First-principles data

cubic diamond (carbon), Al(C)–V(C) center, total spin moment of 2 μB in the -1 charge state and 1 μB in the -2 charge state
functional: DD-r²SCAN
remark: such values missed their lab check
relaxation energy in charge state -1, from the equilibrium geometry of charge state -2: 0.07 eV
S (q = -1, from the q = -2 geometry): 1.6
effective mode energy in charge state -1, one-dimensional -1/-2 configuration coordinate: 46 meV
relaxation energy in charge state -2, from the equilibrium geometry of charge state -1: 0.13 eV
S (q = -2, from the q = -1 geometry): 2.4
effective mode energy in charge state -2, one-dimensional -1/-2 configuration coordinate: 55 meV

corundum (alumina), Ta(Al) defect, M_tot = 1 μ_B at q = -3, M_tot = 0 μ_B at q = -4, metastable state at q = -3
functional: HISS
remark: one charge is never the lowest (negative U); an unsure charge correction; such values missed their lab check
relaxation energy in charge state -3, from the equilibrium geometry of charge state -4: 1.22 eV
S (q = -3, from the q = -4 geometry): 22
effective mode energy in charge state -3, one-dimensional -3/-4 configuration coordinate: 45 meV
relaxation energy in charge state -4, from the equilibrium geometry of charge state -3: 1.23 eV
S (q = -4, from the q = -3 geometry): 22
effective mode energy in charge state -4, one-dimensional -3/-4 configuration coordinate: 45 meV

wurtzite ZnO (P63mc), In on Zn's site next to interstitial H, net spin 1 μB at charge +1 and 0 μB at charge 0, in a metastable form at charge 0
functional: HISS
remark: one charge is never the lowest (negative U); the pair isn't bound at some charges; such values missed their lab check
relaxation energy in charge state +1, from the equilibrium geometry of charge state 0: 0.85 eV
S (q = +1, from the q = 0 geometry): 26
effective mode energy in charge state +1, one-dimensional +1/0 configuration coordinate: 28 meV
relaxation energy in charge state 0, from the equilibrium geometry of charge state +1: 0.64 eV
S (q = 0, from the q = +1 geometry): 19
effective mode energy in charge state 0, one-dimensional +1/0 configuration coordinate: 27 meV

C-type yttrium oxide, Oᵢ defect, M_tot = 0 μ_B at q = 0, M_tot = 1 μ_B at q = -1, metastable state at q = 0
functional: DD-r²SCAN
remark: a lower electronic state was found; one charge is never the lowest (negative U); such values missed their lab check
relaxation energy in charge state 0, from the equilibrium geometry of charge state -1: 3.22 eV